1. CsKHgTe (space group F4̄3m): DFT-PBEsol lowest zone-centre optic mode frequency (negative when imaginary) 32.81 cm^-1, relative permittivity εr (electronic contribution, averaged over directions) 6.699, n_avg (long-wavelength limit, mean over directions) 2.588, linear birefringence (e-ray index minus o-ray index) 0.000